LiBaSb [P63/mmc], (10-13) surface / r2SCAN+rVV10 (remark: perhaps lowered by a distortion) / γ$_{surf}$ 0.7 J/m²
NiAgF$_{5}$(010) surface [C2/c, monoclinic] / r2SCAN+U / γ$_{surf}$ 0.5 J/m²